First-principles data

DD-RSH-CAM run on PbPdSe2O6 [C2/c], keeping the BaPdSe2O6 lattice finished: calculated band gap Eg = 4.68 eV